Formula & Case & Functional & Remark & Number of electrons gained by the adsorbate on core-hole formation from Bader analysis, which overestimates the charge transfer & Spread of initial-state C 1s binding-energy shifts over like sites (maximum minus minimum) [eV] \\
\hline
α-cristobalite SiO$_2$(101) with 4.9 Q³ silanols/nm² & C atom (in C9H17N2O3Zr; bonded to 3 H and N; one of 3 alike) of the adsorbed product of the step O-Zr(C5H5)(NMe2)2* + O3 → O-Zr(C5H5)(NMe2)(NMeCH2-OOOH)* (earlier: ZrCp(NMe2)3 binds at O-H and loses NMe2 as HNMe2), areal coverage of 0.61 per square nanometer & r²SCAN on r²SCAN+rVV10 geometries & the product may have lower forms & 0.09 & 0.23 \\